Computed values

At the RPBE on r2SCAN geometries level, an In atom occupying a W lattice site (In_W) in W2C (space group #162) (Δμi ≤ 0 and vacancy E_f ≥ 0 as the only bounds on the rich limits, no limits from other compounds) (remark: not checked against measurements) shows a solution energy of In under W-rich conditions, relative to bulk In of 2.86 eV and a solution energy of In under C-rich conditions, relative to bulk In of 2.81 eV.
According to PBEsol on rescaled r2SCAN geometries, I trapped at a vacancy of C in TiC (space group Fm-3m) (I next to 6 Ti and 12 C, including the vacancy's formation, I taken from HI with release of H2, removed C referred to the pure element) (remark: not checked against measurements; the small cell strains the trapped impurity, raising its energy) has an E_sol (no ZPE) of 6.16 eV and a solution energy including r2SCAN zero-point energy of 6.20 eV.
At the optB86b-vdW on r2SCAN geometries level, substitutional W (W_Au) in Au (space group #225) (remark: not checked against measurements) shows an E_sol(W) vs. bulk W of 1.96 eV.
At the RPBE on r2SCAN geometries level, interstitial Rh (Rh_i) in Nb (space group #229) (remark: not checked against measurements) shows an E_sol(Rh) vs. bulk Rh of 2.00 eV.
According to PBE0-D3(BJ) on r2SCAN+rVV10 geometries, one N2 molecule in vitreous Ga2O3 (deepest energy well in a single cell, centered 2.19 Å from the closest atom of the undisturbed matrix, with a closest contact of 2.51 Å between N and O) (remark: not checked against measurements; a learned potential made the glass; bonds of the glass change) has an incorporation energy relative to the isolated gas species (negative if bound) of 1.08 eV.
According to RPBE on r2SCAN geometries, interstitial Mn (Mn_i) in AlTi2N (space group #194) (remark: not checked against measurements) has an E_sol(Mn) vs. bulk Mn of 2.33 eV.
According to RPBE on r2SCAN geometries, an Ir atom occupying a Hf lattice site (Ir_Hf) in HfB2 (space group #191) (remark: not checked against measurements; may not be converged with the cell's size) has a solution energy of Ir relative to bulk Ir and bulk Hf of 5.19 eV.
According to PBEsol on r2SCAN geometries, Pt on Si's site in IrSi (space group Pnma) (remark: not checked against measurements) has a solution energy of Pt relative to bulk Pt and bulk Si of 3.00 eV.
According to optB86b-vdW on r2SCAN geometries, La on V's site in VN (space group P-6m2) (rich limits set by the pure elements or spontaneous vacancies, ignoring other compounds) (remark: not checked against measurements) has a solution energy of La under V-rich conditions, relative to bulk La of 7.19 eV and a solution energy of La under N-rich conditions, relative to bulk La of 4.46 eV.
At the optB86b-vdW on r2SCAN geometries level, Pt on Si's site in TiSi (space group Pnma) (remark: not checked against measurements) shows a solution energy of Pt relative to bulk Pt and bulk Si of 0.48 eV.
According to PBEsol on r2SCAN geometries, interstitial In (In_i) in TaC (space group #225) (remark: not checked against measurements; it pushes an atom of C off its site) has an E_sol(In) vs. bulk In of 12.59 eV.
According to RPBE on r2SCAN geometries, an Ir atom occupying a Ti lattice site (Ir_Ti) in Ti2N (space group #136) (remark: not checked against measurements) has a solution energy of Ir relative to bulk Ir and bulk Ti of 2.21 eV.
According to PBEsol on r2SCAN geometries, substitutional Rh (Rh_W) in W (space group #223) (energetically preferred site among the inequivalent ones) (remark: not checked against measurements) has an E_sol(Rh) vs. bulk Rh of -0.15 eV.
At the PBEsol on r2SCAN geometries level, In on V's site in V2N (space group P-31m) (rich limits set by the pure elements or spontaneous vacancies, ignoring other compounds) (remark: not checked against measurements) shows a solution energy of In under V-rich conditions, relative to bulk In of 4.24 eV and a solution energy of In under N-rich conditions, relative to bulk In of 2.55 eV.
According to PBEsol on r2SCAN geometries, an Ir atom dissolved interstitially in amorphous GeSe (q = +2, midgap Fermi level, mean over the most stable site in each supercell) (remark: not checked against measurements; a learned potential made the glass; charge or spin leaves the guest in some cells) has a solution energy with bulk iridium as the reference state of -0.18 eV and a solution energy relative to a free iridium atom of -8.56 eV.
According to PBEsol on r2SCAN geometries, an Ag atom dissolved interstitially in amorphous Ru46W28N26 (initial guess: largest voids, structure relaxed, mean across sites) (remark: not checked against measurements; a learned potential made the glass; the glass settled further at some sites) has a solution energy with bulk silver as the reference state of 1.04 eV.
At the DFT-r2SCAN level, interstitial Ga in TiTaN2 (space group I41/amd) (an ordered alloy) (remark: not checked against measurements; it pushes an atom of N off its site) shows an E_sol(Ga) vs. bulk Ga of 9.03 eV.
At the DFT-r2SCAN level, an Al atom occupying a Si lattice site (Al_Si) in ZrSi2 (space group #63) (most favorable crystallographically distinct site, rich conditions limited only by the pure elements or spontaneous vacancies, no other intermetallics or compounds included) (remark: not checked against measurements) shows a solution energy of Al under Zr-rich conditions, relative to bulk Al of -0.90 eV and a solution energy of Al under Si-rich conditions, relative to bulk Al of -0.11 eV.
At the DFT-r2SCAN level, Ca on Al's site in OsAl (space group Pm-3m) (remark: not checked against measurements) shows a solution energy of Ca relative to bulk Ca and bulk Al of 3.96 eV.
At the HSE06 on r2SCAN geometries level, interstitial Sc in a-SiN:H with 20 at.% H (q = +3, midgap Fermi level, mean over the most stable site in each supercell) (remark: not checked against measurements; the glass is a bond-switching model) shows a solution energy relative to a free scandium atom of -3.14 eV.
At the HSE06 on r2SCAN geometries level, interstitial Ag in a-SiCN:H with 39 at.% H (q = -1, midgap Fermi level, mean over the most stable site in each supercell) (remark: not checked against measurements; the glass is a bond-switching model) shows a solution energy relative to a free silver atom of -0.26 eV.
According to PBEsol on r2SCAN geometries, an extra Li atom in amorphous Ta75Si25 (relaxed from the largest voids, mean over sites) (remark: not checked against measurements; a learned potential made the glass) has a solution energy with bulk lithium as the reference state of 1.36 eV.
At the RPBE on rescaled r2SCAN geometries level, Br trapped at a vacancy of Si in RhSi (space group Pnma) (Br next to 6 Rh and 4 Si, including the vacancy's formation, Br taken from HBr with release of H2, removed Si referred to the pure element) (remark: not checked against measurements) shows an E_sol (no ZPE) of 4.12 eV and a solution energy including r2SCAN zero-point energy of 4.12 eV.
At the RPBE on r2SCAN geometries level, an Y atom dissolved interstitially in amorphous TaB2 (initial guess: largest voids, structure relaxed, mean across sites) (remark: not checked against measurements; a learned potential made the glass) shows a solution energy with bulk yttrium as the reference state of 0.82 eV.